Computed values

Formula; Symmetry; Method; Remark; Barrier to splitting gaseous H2 by a learned potential, which relaxed the structures [eV]
(02-21)-oriented Ir3Se8 surface; R-3; PET-MAD, on structures that it relaxed and DFT didn't; on the first side of (02−21), with the saddle 0.09 eV below the gas; 0.00